Computed values

- Sc5InN6 in P-3m1: DFT (PBEsol) (remark: doubtful: the gap is so narrow that the bands may be inverted) hole eff. mass (directional harmonic avg.) 0.377 m0